Simulation summary

crystal & space group & system & functional & calculated band gap [eV] \\
\hline
Zn$_{4}$Cd$_{2}$S$_{5}$Te & P3 & biaxially strained by -4.5% in the (0001) plane & r2SCAN0 & 3.48 \\